First-principles data

PBEsol on HSE06 geometries run on monoclinic HfO2 [P21/c], Mg on Hf's site next to Zr on Hf's site, charge -1, spin 1/2, about C1 symmetry, nucleus: Hf with 7 O at 2.03 to 2.21 Å, 2.16 Å from the atom with the most spin (remark: this charge is never the stable one; the isotropic part lacks core polarization) finished: ¹⁷⁷Hf isotropic hyperfine parameter a_iso = -15.2 MHz, axial part (A∥ − A_iso)/2 of the ¹⁷⁷Hf hyperfine tensor = -0.52 MHz